Simulation summary

DD-PBE0 on HSE06 geometries run on diamond cubic Si [Fd-3m, no. 227], (C_{Si}–S_{Si}) defect complex, charge +1, spin 1/2, about C3v symmetry, nucleus: S with 3 Si at 2.30 to 2.31 Å, part of the defect, 3.21 Å from the atom with the most spin (remark: sensitive to the k-mesh; the isotropic part lacks core polarization) finished: A_iso(³³S) = 27.3 MHz, anisotropic ³³S hyperfine parameter b (A∥ = a + 2b) = 0.80 MHz
r²SCAN on HSE06 geometries run on beta-Si3N4 [P6_3/m, no. 176], S_{N} defect, charge -2, spin 1/2, on the N site with 3 Si at a mean 1.74 Å, about C1 symmetry, nucleus: S with 2 Si at 2.21 to 2.22 Å, part of the defect, 2.21 Å from the atom with the most spin (remark: this charge is never the stable one; the isotropic part lacks core polarization) finished: A_iso(³³S) = 8.85 MHz, anisotropic ³³S hyperfine parameter b (A∥ = a + 2b) = 13.5 MHz